Computed values

[PET-OMat-S (machine-learned potential)] Pd6MnO8 in No. 225 (remark: without LO-TO splitting): highest zone-center phonon frequency = 478 cm⁻¹